First-principles data

With HSE06+D3, we obtain for HfSn2S6 in P-31m a calculated band gap of 1.4 eV.
With HSE06 hybrid DFT, we obtain for LaAgZnTeO6 in P21, no. 4 a calculated band gap of 2.9 eV.